Simulation summary

r2SCAN+rVV10 predicts that a free-standing (100) film of 6 cation layers cut from polar orthorhombic (Pca21) ZrO2 (polar axis c, 1×2 cell, bare, doped with 1 Ta for Zr and 1 N for O per 51 Å² cell, dopants in the middle layers) (remark: not checked against measurements; the doped film is only metastable) has a shortest distance from Ta to N of 1.95 Å and a mean change in the bond vectors far from the dopants of 0.03 Å.